Calculated properties

FePt4Pd4 [I4/mmm, tetragonal], at the lattice parameters of FePt4Ni4 | PBEsol | mean density of states in a window of roughly ±0.2 eV centred on EF 0.879 states/eV per atom | spin polarization near the Fermi level -2.68 % | largest atomic spin magnetic moment 3.124 μB